First-principles data

PET-OMAD-S (machine-learned potential) gives rhombohedral Hf3Ti4N7 [R-3m] (P = 16 GPa) a mean atomic volume of 9.6 Å³/atom.